{"formula": "ordered Sn0.4375Ge0.125Si0.4375", "sg": "P2, monoclinic", "case": "substitutional Ga on the Sn site (site 4 of 5), on 1 of 14 sublattice sites", "xc": "r2SCAN+SOC", "mean density of states in a window of roughly ±0.4 eV centred on EF [states/eV per atom]": 0.148}
{"formula": "Sr5Si2Bi", "sg": "I4/mcm, tetragonal", "case": "neutral Bi vacancy defect, supercell of 32 atoms", "xc": "DFT (LDA)", "mean density of states in a window of roughly ±0.4 eV centred on EF [states/eV per atom]": 0.430}
{"formula": "Co2AuAgSn4", "sg": "C2/m", "xc": "AM05", "mean density of states in a window of roughly ±0.4 eV centred on EF [states/eV per atom]": 0.639}
{"formula": "Ti3InS6", "sg": "R-3, rhombohedral", "case": "substitutional Al on the In site, on 1 of 4 sublattice sites", "xc": "r2SCAN+rVV10", "mean density of states in a window of roughly ±0.4 eV centred on EF [states/eV per atom]": 0.610}
{"formula": "Sc2RuBi", "sg": "P4/mmm, tetragonal", "case": "substitutional Zr on the Sc site, on 1 of 16 sublattice sites", "xc": "DFT-HSE06", "mean density of states in a window of roughly ±0.4 eV centred on EF [states/eV per atom]": 0.304}
{"formula": "FeB4", "sg": "P63/mmc, hexagonal", "case": "substitutional O on the B site (7-fold site), on 1 of 32 sublattice sites", "xc": "DFT-HSE06", "mean density of states in a window of roughly ±0.4 eV centred on EF [states/eV per atom]": 0.103, "spin polarisation near the Fermi level [%]": 19.01}
{"formula": "1T-NbS2", "sg": "P-3m1, trigonal", "case": "substitutional Ge on the S site, on 1 of 18 sublattice sites", "xc": "rVV10", "mean density of states in a window of roughly ±0.4 eV centred on EF [states/eV per atom]": 0.544}
{"formula": "SrAg2GaSn", "sg": "Imm2, orthorhombic", "case": "neutral Ga interstitial, supercell of 25 atoms", "xc": "DFT-HSE06", "mean density of states in a window of roughly ±0.4 eV centred on EF [states/eV per atom]": 0.294}
{"formula": "Ni2Cu4Al9", "sg": "P-3m1, trigonal", "case": "substitutional Co on the Cu site (next to 8 Al and 3 Ni), on 1 of 12 sublattice sites", "xc": "DFT-r2SCAN", "mean density of states in a window of roughly ±0.4 eV centred on EF [states/eV per atom]": 0.196}
{"formula": "NbW2MoCo8", "sg": "P-4m2, tetragonal", "xc": "AM05", "mean density of states in a window of roughly ±0.4 eV centred on EF [states/eV per atom]": 1.662, "spin polarisation near the Fermi level [%]": -12.19, "maximum spin magnetic moment on a single atom [μ_B]": 0.450}
{"formula": "Zr2ZnN", "sg": "R-3m, rhombohedral", "case": "substitutional Hf on the Zr site, on 1 of 14 sublattice sites", "xc": "DFT-HSE06", "mean density of states in a window of roughly ±0.4 eV centred on EF [states/eV per atom]": 0.346}
{"formula": "Ba2PtCu", "sg": "R3m, rhombohedral", "case": "substitutional Zr on the Ba site (site 1 of 2), on 1 of 14 sublattice sites", "xc": "r2SCAN+SOC", "mean density of states in a window of roughly ±0.4 eV centred on EF [states/eV per atom]": 0.735}
{"formula": "Sn5Se6", "sg": "C2/m, monoclinic", "xc": "rev-vdW-DF2", "mean density of states in a window of roughly ±0.4 eV centred on EF [states/eV per atom]": 0.458, "Voigt–Reuss–Hill shear modulus [GPa]": 17.96, "Young's modulus E in the Hill approximation [GPa]": 46.06, "Poisson's ratio (Voigt–Reuss–Hill average)": 0.282}
{"formula": "Nb3Pd", "sg": "Pm-3n, cubic", "xc": "DFT-r2SCAN", "mean density of states in a window of roughly ±0.4 eV centred on EF [states/eV per atom]": 1.067}
{"formula": "Pt3Ag", "sg": "C2/m, monoclinic", "xc": "DFT-r2SCAN", "mean density of states in a window of roughly ±0.4 eV centred on EF [states/eV per atom]": 1.008}
{"formula": "Fe4Ir2GaGe", "sg": "P-4m2, tetragonal", "case": "substitutional Zn on the Ga site, on 1 of 4 sublattice sites", "xc": "DFT-PBEsol", "mean density of states in a window of roughly ±0.4 eV centred on EF [states/eV per atom]": 0.638, "spin polarisation near the Fermi level [%]": -18.13, "net spin magnetization integrated over the cell [μ_B]": 38.94, "maximum spin magnetic moment on a single atom [μ_B]": 2.806}
{"formula": "V2W3N5", "sg": "Cm, monoclinic", "case": "substitutional Sb on the W site (site 2 of 3), on 1 of 9 sublattice sites", "xc": "AM05", "mean density of states in a window of roughly ±0.4 eV centred on EF [states/eV per atom]": 0.276}
{"formula": "Al8N4P2SbAs", "sg": "Pm, monoclinic", "xc": "DFT-HSE06", "mean density of states in a window of roughly ±0.4 eV centred on EF [states/eV per atom]": 0.122}
{"formula": "Ca2ZnGa4Al3", "sg": "P-4m2, tetragonal", "case": "substitutional Ag on the Zn site, on 1 of 4 sublattice sites", "xc": "DFT-PBEsol", "mean density of states in a window of roughly ±0.4 eV centred on EF [states/eV per atom]": 0.227}
{"formula": "NbZn2Ga", "sg": "P4/mmm, tetragonal", "case": "substitutional Al on the Ga site, on 1 of 8 sublattice sites", "xc": "r2SCAN+SOC", "mean density of states in a window of roughly ±0.4 eV centred on EF [states/eV per atom]": 0.213}
{"formula": "Ta3W3Mo", "sg": "R3m, rhombohedral", "case": "substitutional Cr on the Mo site, on 1 of 4 sublattice sites", "xc": "HSEsol", "mean density of states in a window of roughly ±0.4 eV centred on EF [states/eV per atom]": 0.511}
{"formula": "Ti5Sn3", "sg": "P63/mcm, hexagonal", "case": "substitutional Bi on the Ti site (8-fold site), on 1 of 20 sublattice sites", "xc": "DFT-HSE06", "mean density of states in a window of roughly ±0.4 eV centred on EF [states/eV per atom]": 0.557}
{"formula": "Ni3Fe", "sg": "P4/nmm", "case": "Pd substituting for Ni (site 1 of 3), 16.7% Pd", "xc": "PBEsol+SOC", "mean density of states in a window of roughly ±0.4 eV centred on EF [states/eV per atom]": 1.346, "net spin magnetization integrated over the cell [μ_B]": 8.597, "maximum spin magnetic moment on a single atom [μ_B]": 2.601, "maximum on-site orbital magnetic moment (absolute value) [μ_B]": 0.062}
{"formula": "C15 NbCr2", "sg": "Fd-3m, cubic", "case": "substitutional Ag on the Nb site, on 1 of 8 sublattice sites", "xc": "DFT (LDA)", "mean density of states in a window of roughly ±0.4 eV centred on EF [states/eV per atom]": 0.978}